low-density amorphous structure of InGaZnO4 at 5.53 grams per cubic centimetre, Ga atom (neighbours O at 1.84, 1.85, 1.85 and 1.86 Å; nearest metal Zn at 3.11 Å; 4.58 Å from the defect) at an O vacancy (charge +1; the missing O was bonded to 2 In, 1 Ga and 1 Zn; nearest metals Ga at 1.7 Å, Zn at 2.0 Å, In at 2.5 Å, In at 2.9 Å and Ga at 3.2 Å)
functional: r2SCAN
remark: not checked against measurements; a learned potential made the glass; this method's Ga and In couplings were 30 to 70% too small in two measured radicals; the isotropic part lacks core polarization; this form is never the stable one in HSE06
⁶⁹Ga Fermi-contact hyperfine constant: 109 MHz
⁶⁹Ga principal hyperfine coupling (smallest in magnitude): 103 MHz
intermediate-magnitude ⁶⁹Ga A-tensor principal component: 104 MHz
⁶⁹Ga hyperfine coupling Azz (largest-magnitude principal value): 118 MHz